Computed values

## trigonal Sn3Cl2Br4 [P-3m1]
HSE06+BSE results
R(589 nm): 19.67 %
refractive index at 589 nm: 2.594

## trigonal In2Al6Sb5As3 [P3m1]
WC results
theoretical E_g: 0.0 eV

## Hf5Mn4Co [P4/mmm]
PBEsol+DMFT results
largest screened d-shell local moment in the paramagnetic phase: 0.720 μB
max. d-shell μ_inst: 2.013 μB
mass enhancement m*/m: 1.524

## tetragonal CoPt5 [P4/mmm]
OFR2 results
DOS within ~0.2 eV of E_F: 1.434 states/eV per atom
spin polarisation in the vicinity of the Fermi level: -8.29 %
maximum local spin moment: 2.014 μB

## Ba3ZrTi2O9 [Pmm2], at 6 GPa
DFT-r2SCAN results
maximum first-shell Zr–neighbour separation r_max: 2.118 Å
volumetric change: -3.738 %

## NiAs-type titanium(II) telluride, at 1.5 GPa
N12 results
DOS within ~0.2 eV of E_F: 0.533 states/eV per atom
average Fermi velocity: 2.235 10⁵ m/s

## Zr2VSi2 [P4/mbm]
PET-OMAD-S (machine-learned potential) results
remark: without LO-TO splitting
highest Γ-point phonon frequency: 430 cm-1

## Mg2Zn2S3Te [R3m]
DFT-PBEsol results
lowest optical phonon frequency at Γ (imaginary shown as negative): 28.80 cm-1